Simulation summary

[DFT-PBEsol] Bi₄Se₃Te₃ (No. 5): calculated band gap = 0.34 eV
[DFT-PBEsol] zirconium thallium carbide MAX phase, biaxially strained by +3% in the (11-20) plane (remark: doubtful): energy relative to the unstrained structure = 25.23 meV atom⁻¹